When PdIn [P63/mmc] (on the lattice of AuIn) is calculated with DFT-PBEsol, the lowest zone-center optical phonon frequency (negative if imaginary) is 96.63 1/cm.